[optB88-vdW] Pb₃O₄ (Pbam): electron effective mass m* = 0.62 m_0
[TASK] PdSBr (C2/m) (remark: doubtful): electron effective mass m* = 0.75 m_0
[PBEsol] InSiTe₃, isolated sheet, -3% in-plane biaxial strain (remark: doubtful): electron effective mass m* = 0.31 m_0
[r²SCAN] Tl2SCl4Br2 (I4/mmm), on the lattice of Cs2SCl4Br2: electron effective mass m* = 0.63 m_0
[rVV10] C₆F₈O₄ (P-1), +3% uniaxial deformation along [100] (remark: doubtful): electron effective mass m* = 6.16 m_0
[r²SCAN] 36H-SiC (P3m1), +6.75% shear strain between [0001] and [11-20]: electron effective mass m* = 0.55 m_0 [measured: unstrained SiC (phase not stated): electron mass = 0.6 m_e]
[PBEsol] ordered Mg₀.₅Hg₀.₅S (C2/c): electron effective mass m* = 0.56 m_0
[r2SCAN+D3(BJ)] C₄H₅N₂O₃P (P2₁/c), under 1 GPa: electron effective mass m* = 2.48 m_0
[LDA] Ge₂Bi₂Se₅, isolated sheet, -0.5% in-plane biaxial strain: electron effective mass m* = 0.11 m_0
[GLLB-SC] orthorhombic SnSe (Pnma), +2.25% shear deformation between [010] and [001]: electron effective mass m* = 0.22 m_0
[HSE06] AgAlGeS4 (I-4) (remark: doubtful): electron effective mass m* = 0.84 m_0
[r2SCAN+rVV10] V₂OH₂F₂ (C2/c), +3.6% shear deformation between [010] and [001] (remark: doubtful): electron effective mass m* = 4.58 m_0
[vdW-DF-C09] LaSn₂TaO₆ (Fm-3m): electron effective mass m* = 0.26 m_0
[rev-vdW-DF2] CdSn₂O₂Br₂ (C2/m): electron effective mass m* = 0.48 m_0
[r²SCAN] half-Heusler HfPtPb (F-43m): electron effective mass m* = 0.73 m_0
[MGGAC] SeS (P1), under 1.5 GPa: electron effective mass m* = 0.83 m_0
[GLLB-SC] ordered GeS₀.₅Se₀.₅ (Pmc2₁) (remark: doubtful): electron effective mass m* = 0.36 m_0
[GLLB-SC] Sc₂GaF₉ (P-3m1): electron effective mass m* = 1.10 m_0
[optB88-vdW] C₄H₉Cl₂F₃O₃PSeSb (P2₁/c) (remark: doubtful): electron effective mass m* = 2.36 m_0
[PBEsol] ordered Ge₀.₈₇₅Si₀.₁₂₅ (P-4m2), (001) biaxial strain, ε_∥ = -2.4%, ε_⊥ = 0 (remark: doubtful: the gap is so narrow that the bands may be inverted): electron effective mass m* = 0.11 m_0
[rVV10] C18H12F4 (P-1), +1% uniaxial strain along [010] (remark: doubtful: the cell isn't fully relaxed): electron effective mass m* = 1.79 m_0
[PBEsol] AgInTe2 (I-42d), at 3 GPa (remark: doubtful: the gap is so narrow that the bands may be inverted): electron effective mass m* = 0.03 m_0
[PBEsol] TiO₂ (P4₁2₁2): electron effective mass m* = 0.92 m_0 [measured: TiO2 (anatase, I41/amd): electron mass = 1 m_e (approximate)]
[r²SCAN] CsRbI2O6 (Pm): electron effective mass m* = 0.58 m_0